DFT results

Calculations on an O₂Si≡Si• centre near the SiO₂/Si(110) interface (1.4 Å into the amorphous SiO2 from interface 1, total charge 0, reaction: Si-H + HF → Si-F + H2) with HISS (remark: one path at one site in one model; the products have a lower arrangement; not checked against measurements) yield a ΔE of the final state (reference: passivated site alone at q = 0 and free HF) of -0.85 eV. Calculations on a Si dangling bond (backed by two Si and one Ge, a centre of the Pb family) near the interface of Si₀.₇₅Ge₀.₂₅(001)/SiO₂ interface with Si₀.₇₅Ge₀.₂₅ pseudomorphically strained to Si (0.9 Å into the Si0.75Ge0.25 from interface 1, total charge 0, reaction: Si-H + HF → Si-F + H2) with DFT-r2SCAN (remark: one path at one site in one model; the products have a lower arrangement; not checked against measurements) yield a ΔE of the final state (reference: passivated site alone at q = 0 and free HF) of -0.80 eV. Calculations on a Si dangling bond backed by two C and one N near the nitrided SiO₂/4H-SiC(112̄0) interface (0.6 Å into the 4H-SiC from interface 1, total charge 0, reaction: Si-H + HF → Si-F + H2) with r2SCAN+rVV10 (remark: one path at one site in one model; the products have a lower arrangement; not checked against measurements) yield a ΔE of the final state (reference: passivated site alone at q = 0 and free HF) of -0.72 eV.